Calculated properties

formula  symmetry  case  theory  remark  substitution energy [eV]
orthorhombic YAsTe  No. 62  Bi_Te center, 1 of 8 replaced  HSE06  doubtful: it includes the strain energy of another functional's geometry  2.15